[r2SCAN] Ca2PdIn8 in P4/mmm, tetragonal, H interstitial defect: H binding energy (one added atom) = -0.46 eV, volume occupied by a single inserted H atom = 5.9 Å³, change in total magnetic moment of the cell on adding one H atom = 0.00 Bohr magnetons
[r2SCAN] Sr2LaPt in Pnma, orthorhombic, H interstitial defect: H binding energy (one added atom) = 1.05 eV, volume occupied by a single inserted H atom = 28.2 Å³, change in total magnetic moment of the cell on adding one H atom = -1.49 Bohr magnetons